Relaxed structures from a DFT study of P on B's site at the As core of the 30° Shockley partial in BAs (F-43m)

They can include metastable forms and reference structures, such as a clean host or a free molecule. Learned potentials proposed many of the starting structures, and made any amorphous part.

The defect in the dipole's cell (As288B287P, charge +1, net moment 1 μB), relaxed in r2SCAN:
576
Lattice="18.0959 -16.6167 0.8433 17.1672 16.6167 -0.6945 0 0 13.5337" pbc="T T T"
As 10.554 7.953 -0.264
B 10.552 5.855 -0.227
B 12.531 8.636 -0.164
B 24.259 8.637 -0.212
As 14.535 5.179 -0.105
As 20.403 5.178 -0.089
B 16.49 5.866 -0.085
B 22.34 5.876 -0.136
As 16.468 7.938 -0.101
As 22.32 7.936 -0.147
B 18.423 8.623 -0.099
As 12.546 10.721 -0.146
As 18.424 10.693 -0.078
B 14.524 11.398 -0.085
B 20.375 11.378 -0.099
As 18.518 2.413 -0.012
B 14.591 3.108 -0.04
B 20.451 3.11 -0.042
As 20.394 13.446 -0.048
As 14.57 13.473 -0.02
B 16.545 14.166 0.003
As 16.671 -0.353 0.097
B 12.804 0.33 0.095
B 18.599 0.342 0.073
B 22.656 -2.406 0.224
As 10.911 -0.398 0.163
B 10.941 -2.48 0.266
As 24.706 -5.845 0.375
B 9.05 -5.301 0.404
As 9.05 -3.28 0.402
As 26.687 -3.015 0.421
As 7.09 -5.938 0.497
B 26.681 -5.128 0.47
B 5.166 -2.488 0.596
As 5.197 -0.393 0.71
B 28.708 -2.374 0.773
B 3.319 0.347 0.804
As 34.767 -0.356 0.963
B 32.852 0.353 1.012
As 3.462 2.436 0.951
B 5.421 3.134 0.968
As 5.556 5.205 1.126
As 28.852 -0.295 1.153
B 29.112 3.185 1.293
As 29.137 5.233 1.321
B 7.549 5.879 1.282
As 9.7 2.325 1.432
B 25.253 5.912 1.443
B 9.566 8.665 1.389
As 27.18 2.522 1.486
As 11.574 5.177 1.501
As 23.324 5.194 1.542
As 13.522 7.948 1.544
As 25.24 7.96 1.45
As 21.44 2.421 1.649
B 11.637 3.101 1.601
B 23.363 3.128 1.584
As 17.478 5.175 1.616
B 13.541 5.869 1.568
B 19.423 5.866 1.602
As 19.4 7.932 1.589
B 15.488 8.631 1.586
B 21.346 8.62 1.557
As 15.496 10.706 1.608
As 21.341 10.682 1.574
B 17.459 11.392 1.624
As 8.073 -0.555 1.745
B 21.536 0.35 1.732
As 15.592 2.412 1.674
B 17.532 3.105 1.667
As 17.496 13.466 1.684
B 19.454 14.159 1.672
As 15.781 -14.173 1.846
B 17.735 -13.472 1.83
As 13.758 -0.364 1.817
As 19.605 -0.349 1.766
As 25.398 -0.294 1.754
B 9.903 0.288 1.834
B 15.687 0.341 1.78
As 17.787 -11.401 1.897
B 19.748 -10.708 1.91
As 19.772 -8.634 1.942
B 15.863 -7.944 1.943
As 15.851 -5.877 1.935
B 17.797 -5.184 1.922
As 17.755 -3.114 1.877
B 13.843 -2.435 1.894
B 19.699 -2.42 1.872
B 13.911 -10.698 1.954
As 13.918 -8.637 1.975
B 21.735 -7.944 1.982
As 21.734 -5.866 1.97
B 11.947 -5.214 1.994
B 23.697 -5.169 2.033
As 11.919 -3.147 1.958
As 23.667 -3.089 1.965
B 25.62 -2.357 2.022
As 25.682 -8.636 2.128
B 10.023 -7.98 2.078
As 10.016 -5.931 2.087
B 8.063 -2.564 2.084
As 27.677 -5.849 2.208
B 6.118 -5.256 2.212
As 6.124 -3.204 2.246
B 27.167 0.57 2.173
B 29.666 -5.192 2.377
As 29.705 -3.111 2.449
B 6.283 0.286 2.373
B 31.709 -2.44 2.524
As 2.374 -0.363 2.491
B 0.457 0.349 2.542
As 6.262 2.349 2.627
As 31.901 -0.355 2.691
B 30.025 0.349 2.773
As 30.077 2.453 2.924
As 8.573 5.31 3.042
B 28.167 5.922 3.034
B 26.208 3.287 3.138
As 26.207 5.29 3.132
As 10.563 7.971 3.124
P 8.484 2.974 3.236
B 10.59 5.868 3.163
B 22.347 5.874 3.246
As 22.324 7.936 3.236
B 12.541 8.645 3.223
B 24.268 8.627 3.171
As 12.546 10.729 3.241
As 12.658 2.397 3.338
As 24.328 2.458 3.28
B 14.601 3.104 3.343
B 20.458 3.108 3.34
As 14.538 5.178 3.28
As 20.408 5.177 3.293
B 16.493 5.867 3.298
As 16.471 7.939 3.282
B 18.426 8.626 3.284
As 18.429 10.697 3.305
B 14.524 11.402 3.303
B 20.384 11.384 3.284
As 20.414 13.455 3.335
B 24.363 0.368 3.392
As 18.525 2.414 3.369
As 14.564 13.477 3.372
B 16.538 14.167 3.394
As 18.68 -14.176 3.512
B 20.649 -13.475 3.527
As 16.69 -0.352 3.476
As 22.479 -0.336 3.462
B 12.757 0.328 3.499
B 18.621 0.343 3.452
B 14.842 -13.464 3.569
As 14.875 -11.396 3.625
As 20.715 -11.402 3.603
B 16.824 -10.705 3.603
As 16.838 -8.635 3.629
B 18.792 -7.944 3.632
As 18.782 -5.873 3.623
B 14.87 -5.191 3.628
B 20.736 -5.182 3.644
As 14.832 -3.123 3.586
As 20.695 -3.111 3.59
B 16.767 -2.423 3.558
B 22.642 -2.405 3.612
As 10.828 -0.402 3.58
B 22.691 -10.715 3.661
As 11.004 -8.651 3.744
As 22.722 -8.632 3.691
B 12.944 -7.952 3.68
As 12.933 -5.892 3.673
B 10.931 -2.466 3.653
B 24.696 -7.944 3.793
As 24.709 -5.847 3.76
B 9.028 -5.238 3.791
As 9.016 -3.169 3.792
As 26.702 -3.029 3.799
As 7.09 -5.933 3.881
B 26.688 -5.135 3.852
B 5.203 -2.486 3.986
B 27.229 0.566 3.997
B 28.736 -2.391 4.135
As 5.329 -0.402 4.094
B 3.403 0.338 4.173
As 34.744 -0.356 4.374
As 28.986 -0.318 4.414
B 32.823 0.352 4.427
As 3.517 2.427 4.369
B 5.504 3.108 4.421
As 5.582 5.192 4.513
B 29.131 3.194 4.643
As 27.212 2.514 4.716
As 29.143 5.238 4.694
B 7.565 5.876 4.719
B 9.568 8.668 4.782
As 11.589 5.171 4.907
As 23.321 5.196 4.934
B 25.251 5.915 4.855
As 13.528 7.948 4.931
As 25.24 7.962 4.853
B 21.346 8.62 4.94
As 25.526 -0.279 5.013
As 21.435 2.422 5.042
B 11.734 3.094 5.032
B 17.538 3.106 5.05
B 23.357 3.13 4.975
As 17.481 5.176 4.999
B 13.549 5.871 4.953
B 19.425 5.866 4.984
As 19.4 7.933 4.972
B 15.492 8.632 4.97
As 15.5 10.705 4.991
As 21.341 10.681 4.959
B 17.463 11.392 5.007
B 21.517 0.35 5.141
As 9.872 2.284 5.144
As 15.601 2.412 5.06
As 17.502 13.465 5.064
B 19.462 14.16 5.051
As 15.776 -14.173 5.24
B 17.734 -13.472 5.226
As 13.78 -0.366 5.184
As 19.594 -0.349 5.169
B 15.701 0.34 5.152
As 17.787 -11.4 5.285
B 13.915 -10.695 5.334
B 19.749 -10.707 5.3
As 19.773 -8.632 5.327
B 15.864 -7.943 5.327
As 15.851 -5.877 5.32
B 17.796 -5.184 5.307
As 11.925 -3.152 5.336
As 17.753 -3.114 5.263
As 23.68 -3.078 5.344
B 13.848 -2.437 5.273
B 19.696 -2.42 5.26
B 9.864 0.246 5.317
As 13.92 -8.635 5.359
B 21.738 -7.942 5.37
As 21.738 -5.863 5.354
B 11.95 -5.216 5.372
B 23.704 -5.162 5.416
B 25.645 -2.344 5.385
As 25.687 -8.637 5.528
B 10.023 -7.982 5.45
As 10.018 -5.934 5.45
As 27.675 -5.846 5.597
B 6.117 -5.26 5.601
As 6.122 -3.21 5.648
B 8.053 -2.561 5.551
B 29.66 -5.185 5.768
As 29.693 -3.1 5.846
B 6.248 0.333 5.83
B 31.691 -2.433 5.916
As 8.053 -0.558 5.924
As 2.407 -0.364 5.855
B 0.491 0.35 5.908
As 31.803 -0.341 6.106
As 6.549 2.394 6.106
B 29.854 0.383 6.196
As 30.027 2.465 6.315
As 8.59 5.141 6.444
B 28.173 5.91 6.416
B 8.605 3.031 6.525
B 26.269 3.117 6.51
As 26.242 5.2 6.508
B 10.566 5.859 6.548
As 10.56 7.956 6.507
B 22.341 5.876 6.631
As 22.321 7.937 6.62
B 12.535 8.639 6.604
B 24.26 8.637 6.555
As 12.548 10.723 6.622
B 24.513 0.381 6.74
As 24.349 2.441 6.655
B 14.635 3.109 6.748
B 20.452 3.111 6.726
As 14.547 5.18 6.669
As 20.404 5.178 6.678
B 16.498 5.87 6.684
As 16.473 7.941 6.667
B 18.427 8.627 6.669
As 18.428 10.697 6.689
B 14.526 11.4 6.682
B 20.381 11.383 6.669
As 14.571 13.474 6.748
As 20.404 13.454 6.721
As 22.561 -0.336 6.822
B 18.601 0.342 6.841
As 12.71 2.401 6.75
As 18.52 2.414 6.757
B 16.546 14.167 6.77
As 18.697 -14.176 6.896
B 20.665 -13.476 6.918
B 16.762 -2.424 6.943
As 16.673 -0.354 6.866
B 12.827 0.324 6.871
B 14.819 -13.47 6.957
As 14.867 -11.399 7.01
As 20.726 -11.403 6.986
B 16.82 -10.707 6.988
B 22.705 -10.723 7.047
As 16.837 -8.636 7.013
B 18.792 -7.944 7.016
As 18.784 -5.871 7.006
B 14.866 -5.191 7.013
B 20.74 -5.18 7.027
As 14.828 -3.123 6.973
As 20.702 -3.106 6.971
B 10.957 -2.495 7.046
B 22.656 -2.406 6.992
As 10.944 -0.424 6.968
As 10.998 -8.651 7.128
As 22.727 -8.637 7.075
B 12.941 -7.955 7.064
As 12.927 -5.893 7.059
As 24.707 -5.846 7.147
B 24.698 -7.942 7.184
B 9.054 -5.305 7.171
B 26.682 -5.128 7.24
As 9.059 -3.286 7.171
As 26.687 -3.015 7.189
As 7.092 -5.938 7.265
B 5.179 -2.473 7.368
B 28.707 -2.374 7.54
As 5.231 -0.37 7.493
B 3.345 0.352 7.579
As 34.769 -0.356 7.731
As 3.547 2.435 7.749
B 32.853 0.353 7.78
B 5.562 3.114 7.807
As 28.851 -0.295 7.919
As 5.595 5.192 7.904
B 29.109 3.186 8.059
As 29.136 5.234 8.088
B 7.581 5.857 8.08
B 25.253 5.912 8.21
As 25.24 7.959 8.217
B 9.567 8.664 8.16
As 9.671 2.359 8.309
As 27.178 2.523 8.252
As 11.576 5.172 8.277
As 23.324 5.194 8.309
B 13.54 5.869 8.336
As 13.523 7.947 8.313
B 21.347 8.621 8.324
As 21.343 10.682 8.341
As 21.44 2.421 8.417
B 11.633 3.093 8.362
B 17.543 3.106 8.444
B 23.363 3.128 8.352
As 17.481 5.176 8.386
B 19.425 5.867 8.371
As 19.401 7.933 8.356
B 15.488 8.632 8.353
As 15.496 10.707 8.376
B 17.46 11.393 8.391
As 17.497 13.467 8.45
B 19.456 14.161 8.438
As 8.097 -0.567 8.519
As 19.606 -0.348 8.534
As 25.398 -0.294 8.52
B 21.536 0.35 8.499
As 15.609 2.412 8.457
As 15.783 -14.173 8.615
B 17.739 -13.472 8.602
As 17.756 -3.114 8.645
B 19.699 -2.419 8.64
As 13.768 -0.368 8.594
B 9.913 0.301 8.598
B 15.695 0.34 8.553
As 17.79 -11.4 8.665
B 13.91 -10.698 8.721
B 19.753 -10.709 8.68
As 13.917 -8.637 8.742
As 19.773 -8.634 8.71
B 15.862 -7.943 8.71
As 15.851 -5.877 8.703
As 21.735 -5.868 8.738
B 17.796 -5.183 8.689
As 11.925 -3.158 8.735
As 23.667 -3.089 8.733
B 13.848 -2.438 8.666
B 10.023 -7.982 8.846
B 21.738 -7.947 8.752
B 11.95 -5.22 8.766
B 23.697 -5.168 8.803
B 8.071 -2.573 8.85
B 25.62 -2.356 8.789
As 25.695 -8.658 8.904
As 10.018 -5.934 8.855
B 27.166 0.571 8.94
As 27.678 -5.852 8.976
B 6.119 -5.255 8.979
As 6.13 -3.203 9.013
B 29.665 -5.192 9.144
As 29.705 -3.112 9.216
B 6.345 0.317 9.165
B 31.708 -2.44 9.29
As 2.381 -0.361 9.255
B 0.462 0.349 9.306
As 31.9 -0.355 9.456
B 30.024 0.349 9.539
As 6.553 2.386 9.506
As 30.074 2.453 9.689
As 8.579 5.14 9.823
B 28.167 5.922 9.802
B 8.573 3.031 9.876
B 26.208 3.287 9.905
As 26.207 5.29 9.899
B 10.557 5.855 9.925
As 10.556 7.954 9.888
B 24.268 8.626 9.938
As 24.328 2.458 10.047
As 14.533 5.177 10.049
B 22.348 5.874 10.014
As 16.469 7.938 10.049
As 22.324 7.935 10.003
B 12.531 8.639 9.988
As 12.544 10.724 10.008
As 12.634 2.4 10.1
As 18.53 2.414 10.142
B 14.588 3.104 10.115
B 20.461 3.109 10.11
As 20.409 5.177 10.061
B 16.489 5.866 10.066
B 18.424 8.626 10.052
As 18.429 10.697 10.071
B 14.521 11.4 10.07
B 20.383 11.384 10.05
As 14.562 13.475 10.137
As 20.414 13.456 10.1
As 16.692 -0.353 10.247
As 22.479 -0.335 10.229
B 18.623 0.343 10.221
B 24.363 0.369 10.16
B 16.536 14.166 10.158
As 18.694 -14.176 10.276
B 14.838 -13.463 10.332
B 20.673 -13.475 10.292
B 16.768 -2.424 10.327
As 10.817 -0.4 10.342
B 12.749 0.33 10.266
As 14.874 -11.396 10.39
As 20.727 -11.402 10.368
B 16.823 -10.704 10.367
B 22.704 -10.72 10.427
As 16.838 -8.634 10.395
B 12.944 -7.954 10.449
B 18.791 -7.942 10.397
As 12.934 -5.895 10.444
As 18.782 -5.872 10.389
B 14.871 -5.192 10.397
B 20.736 -5.182 10.409
As 14.834 -3.124 10.357
As 20.695 -3.111 10.356
B 10.93 -2.465 10.422
B 22.642 -2.405 10.378
As 11.004 -8.651 10.512
As 22.728 -8.636 10.457
As 24.711 -5.851 10.526
B 24.703 -7.949 10.558
As 7.09 -5.935 10.648
B 9.028 -5.24 10.56
B 26.688 -5.136 10.619
As 9.016 -3.174 10.561
As 26.702 -3.03 10.565
B 5.203 -2.481 10.748
B 27.229 0.566 10.763
B 28.735 -2.391 10.902
As 5.334 -0.394 10.85
B 3.406 0.341 10.935
As 34.742 -0.356 11.136
As 3.541 2.429 11.124
As 28.985 -0.318 11.18
B 32.821 0.351 11.19
B 5.541 3.11 11.183
As 5.589 5.192 11.283
B 29.13 3.193 11.409
As 27.212 2.514 11.483
As 29.143 5.238 11.461
B 7.573 5.859 11.457
B 9.564 8.664 11.543
B 25.251 5.915 11.623
As 25.24 7.962 11.621
As 9.619 2.353 11.666
B 11.597 3.085 11.739
B 23.359 3.13 11.744
As 11.562 5.166 11.656
As 23.322 5.196 11.702
B 13.532 5.863 11.718
As 13.519 7.942 11.694
As 19.398 7.931 11.738
B 15.486 8.627 11.736
B 21.344 8.618 11.707
As 21.338 10.678 11.726
As 25.526 -0.279 11.78
As 15.59 2.412 11.824
As 21.438 2.422 11.81
B 17.532 3.106 11.818
As 17.478 5.175 11.766
B 19.423 5.865 11.752
As 15.496 10.702 11.757
B 17.46 11.39 11.773
As 17.499 13.463 11.828
B 19.457 14.157 11.814
As 13.773 -0.363 11.949
As 19.595 -0.349 11.937
B 15.696 0.341 11.919
B 21.518 0.35 11.909
As 15.771 -14.173 12
B 17.726 -13.471 11.98
As 17.785 -11.399 12.047
As 17.755 -3.115 12.031
B 13.845 -2.435 12.041
B 19.697 -2.42 12.027
B 9.797 0.298 12.029
B 13.914 -10.695 12.101
B 19.747 -10.704 12.058
As 13.92 -8.636 12.126
As 19.772 -8.63 12.09
B 15.864 -7.943 12.094
B 21.737 -7.94 12.13
As 15.851 -5.877 12.088
As 21.738 -5.861 12.118
B 11.949 -5.215 12.14
B 17.796 -5.184 12.075
As 11.922 -3.149 12.102
As 23.68 -3.078 12.109
B 10.023 -7.981 12.219
As 10.018 -5.934 12.219
B 23.704 -5.162 12.179
B 25.646 -2.344 12.152
As 25.692 -8.656 12.284
B 8.041 -2.564 12.316
As 27.674 -5.85 12.362
B 6.113 -5.263 12.366
As 6.113 -3.215 12.41
B 29.658 -5.186 12.533
As 29.693 -3.101 12.612
As 2.398 -0.366 12.611
B 6.221 0.328 12.601
B 31.69 -2.433 12.682
As 8.028 -0.559 12.677
B 0.484 0.349 12.668
As 31.803 -0.342 12.872
As 6.491 2.394 12.891
B 29.854 0.383 12.962
As 30.027 2.465 13.08
B 8.53 3.045 13.236
As 8.568 5.148 13.201
B 28.173 5.91 13.183
B 26.27 3.117 13.277
As 26.242 5.2 13.275
As 24.351 2.441 13.422
B 24.514 0.381 13.507
As 12.641 2.4 13.47
As 18.679 -14.176 13.645
B 20.634 -13.472 13.649
As 22.562 -0.336 13.589
B 14.819 -13.471 13.721
As 20.716 -11.399 13.743
As 14.826 -3.122 13.738
As 20.703 -3.106 13.738
B 16.761 -2.424 13.71
As 14.867 -11.4 13.775
B 16.819 -10.708 13.752
B 22.692 -10.711 13.799
As 16.837 -8.636 13.779
As 22.721 -8.63 13.835
B 12.941 -7.954 13.831
B 18.792 -7.944 13.781
As 12.927 -5.892 13.826
As 18.785 -5.872 13.773
B 14.866 -5.191 13.78
B 20.74 -5.18 13.792
As 10.998 -8.651 13.895
B 24.695 -7.94 13.933
